DFT results

Formula & Space group & Functional & Result \\
\hline
Ac$_2$NdRb$_3$O$_6$ & C2/m & r²SCAN & mean Bader basin volume (Rb) 25.9 Å³; mean Bader basin volume (Nd) 17.7 Å³; mean Bader basin volume (Ac) 22.7 Å³; mean Bader basin volume (O) 17.6 Å³ \\
OsSr$_2$LiN$_4$ & P2$_1$/m & r²SCAN & net magnetic moment 0.00 μB/atom \\